PBEsol+DMFT gives NbW₂Mo₅ (space group I4/mmm, No. 139) a maximum dynamically screened moment of a d shell in the paramagnetic state of 0.046 μ_B, a maximum equal-time d-shell moment of 1.749 μ_B and a ratio of the quasiparticle effective mass to the band mass of 1.075.
PBEsol+DMFT gives Mn₂Pt₃ (space group I4/mmm, No. 139) (remark: not the ground state) a maximum dynamically screened moment of a d shell in the paramagnetic state of 3.829 μ_B and a maximum equal-time d-shell moment of 3.953 μ_B.
PBEsol+DMFT predicts that AgScMnCl₆ (space group P312, No. 149) has a maximum dynamically screened moment of a d shell in the paramagnetic state of 4.865 μ_B and a maximum equal-time d-shell moment of 4.879 μ_B.
PBEsol+DMFT predicts that Mn₂BiS (space group C2/m, No. 12) has a maximum dynamically screened moment of a d shell in the paramagnetic state of 4.052 μ_B and a maximum equal-time d-shell moment of 4.125 μ_B.
PBEsol+DMFT predicts that Cs₂RbRhCl₆ (space group Fm3̄m, No. 225) (sheared by +4.5% between the [110] and [001] axes) has a maximum dynamically screened moment of a d shell in the paramagnetic state of 0.035 μ_B and a maximum equal-time d-shell moment of 1.082 μ_B.
PBEsol+DMFT gives HfRu₂In (space group Fm3̄m, No. 225) a maximum dynamically screened moment of a d shell in the paramagnetic state of 0.128 μ_B, a maximum equal-time d-shell moment of 1.456 μ_B and a ratio of the quasiparticle effective mass to the band mass of 1.147.
PBEsol+DMFT gives Gd2MnCo2 (space group Immm) (remark: not the ground state) a maximum dynamically screened moment of a d shell in the paramagnetic state of 2.727 μ_B and a maximum equal-time d-shell moment of 3.113 μ_B.
PBEsol+DMFT gives TiTa2C2 (space group Immm) a maximum dynamically screened moment of a d shell in the paramagnetic state of 0.067 μ_B, a maximum equal-time d-shell moment of 1.559 μ_B and a ratio of the quasiparticle effective mass to the band mass of 1.050.
PBEsol+DMFT gives ordered Ta₀.₅Nb₀.₅WC (space group P3m1, No. 156) a maximum dynamically screened moment of a d shell in the paramagnetic state of 0.024 μ_B, a maximum equal-time d-shell moment of 1.681 μ_B and a ratio of the quasiparticle effective mass to the band mass of 1.019.
PBEsol+DMFT gives Rh₃NiAl₂ (space group P4/mmm, No. 123) a maximum dynamically screened moment of a d shell in the paramagnetic state of 0.664 μ_B, a maximum equal-time d-shell moment of 1.167 μ_B and a ratio of the quasiparticle effective mass to the band mass of 1.941.
PBEsol+DMFT gives TiZn₂Si (space group P4/mmm, No. 123) a maximum dynamically screened moment of a d shell in the paramagnetic state of 0.118 μ_B, a maximum equal-time d-shell moment of 1.694 μ_B and a ratio of the quasiparticle effective mass to the band mass of 1.143.
PBEsol+DMFT gives NiAs-type chromium(II) telluride a maximum dynamically screened moment of a d shell in the paramagnetic state of 4.079 μ_B and a maximum equal-time d-shell moment of 4.202 μ_B.
PBEsol+DMFT gives TiAl3-type VPd₃ (biaxial ε∥ = -1%, (001) plane) a maximum dynamically screened moment of a d shell in the paramagnetic state of 1.037 μ_B, a maximum equal-time d-shell moment of 2.198 μ_B and a ratio of the quasiparticle effective mass to the band mass of 1.794.
PBEsol+DMFT gives TiSnS2Se2 (space group Pm) (at 6 GPa) a maximum dynamically screened moment of a d shell in the paramagnetic state of 0.026 μ_B, a maximum equal-time d-shell moment of 1.452 μ_B and a ratio of the quasiparticle effective mass to the band mass of 1.031.
PBEsol+DMFT predicts that TiV₄W (space group F4̄3m, No. 216) (biaxial ε∥ = -2%, (001) plane) has a maximum dynamically screened moment of a d shell in the paramagnetic state of 0.198 μ_B, a maximum equal-time d-shell moment of 1.861 μ_B and a ratio of the quasiparticle effective mass to the band mass of 1.183.
PBEsol+DMFT predicts that Zr₂V₃Ir (space group R3̄m, No. 166) has a maximum dynamically screened moment of a d shell in the paramagnetic state of 0.208 μ_B, a maximum equal-time d-shell moment of 1.909 μ_B and a ratio of the quasiparticle effective mass to the band mass of 1.208.